Formula & Case & Functional & Remark & Fermi level position above the Al$_{0.5}$Ga$_{0.5}$N VBM where the stable charge state changes between +2 and +1 [eV] & E$_{c}$ − E(+2/+1), Al$_{0.5}$Ga$_{0.5}$N [eV] \\
\hline
near-interface V_N in a pseudomorphic Al$_{0.5}$Ga$_{0.5}$N/GaN(0001) heterostructure & depth 0.9 Å in GaN, interface 2 = N-polar (000-1) GaN meeting Al$_{0.5}$Ga$_{0.5}$N, 1 Al + 3 Ga nearest neighbours & hybrid DFT (HSE06) & one site in one model; a metastable level; this method missed its lab check & 0.77 & 3.38 \\